Crystal, Case, Method, Remark, Initial-state contribution to the Zn 1s binding energy shift from the average over Zn atoms in the defect-free film [eV], "ΔEB(Zn 1s, initial state) with respect to the same site in the defect-free cell [eV]"
non-crystalline InGaZnO4 formed by cooling at 3 kelvin per picosecond, "Zn atom (bonded to 5 O and 1 H; to 5 O without the defect; 1.75 Å from the defect) at an O vacancy holding two H (charge 0; as two H on metals; the missing O was bonded to 1 In, 1 Ga and 1 Zn; nearest metals Zn at 2.1 Å, In at 2.1 Å, Zn at 2.7 Å, Ga at 3.0 Å and Ga at 3.1 Å)", r2SCAN, not checked against measurements; a learned potential made the glass; with the core hole its sign may differ, -0.01, -0.19